First-principles data

Ba2RuIrGa6 [Fm-3m], Au substituting for Ru, 1 in 4 by DFT-LDA (remark: doubtful: it includes the strain energy of another functional's geometry) -> substitution energy E_sub 0.63 eV
scheelite-type ScVO4, bismuth-on-scandium substitution (Bi_Sc), 1 out of 8 by SCAN+rVV10 (remark: doubtful: it includes the strain energy of another functional's geometry) -> substitution energy E_sub 7.00 eV
calcium tin oxide Ca9Sn3O2 [P-3m1], cadmium-on-calcium substitution (Cd_Ca) (14-fold site), 1 out of 18 by HSE06 hybrid DFT -> substitution energy E_sub 1.99 eV
Cu2HgSiS4 [Pmn21], Sn substituting for Si, 1 in 4 by r2SCAN+D3(BJ) (remark: doubtful: it includes the strain energy of another functional's geometry) -> substitution energy E_sub 1.13 eV
Y3GeTe2 [C2/m], chlorine-on-tellurium substitution (Cl_Te) (site 1 of 3), 1 out of 12 by HSE06 hybrid DFT -> substitution energy E_sub 0.45 eV
MgSiO3 perovskite, hafnium-on-magnesium substitution (Hf_Mg), 1 out of 8 by HSE06 hybrid DFT (remark: doubtful: it includes the strain energy of another functional's geometry) -> substitution energy E_sub 5.82 eV
γ2-Mn5Al8 [R3m], silver-on-manganese substitution (Ag_Mn) (next to 6 Al and 6 Mn), 1 out of 10 by r2SCAN meta-GGA -> substitution energy E_sub 0.70 eV
ordered Mg3Ga0.5Al0.5 [P4/mmm], lead-on-aluminum substitution (Pb_Al), 1 out of 4 by DFT (PBEsol) -> substitution energy E_sub -0.34 eV
Mn2CoAl intermetallic [F-43m], rhodium-on-cobalt substitution (Rh_Co), 1 out of 8 by MACE-MPA-0 (machine-learned potential) -> substitution energy E_sub -0.40 eV
Au3Zn intermetallic [P-6m2], gallium-on-zinc substitution (Ga_Zn), 1 out of 9 by PET-OMAD-S (machine-learned potential) -> substitution energy E_sub 0.09 eV
Pd2B [Pnnm], Ga substituting for B, 1 in 8 by WC (remark: doubtful: it includes the strain energy of another functional's geometry) -> substitution energy E_sub 0.82 eV
Ag3In intermetallic [C2/m], cadmium-on-indium substitution (Cd_In), 1 out of 8 by r2SCAN meta-GGA -> substitution energy E_sub -0.05 eV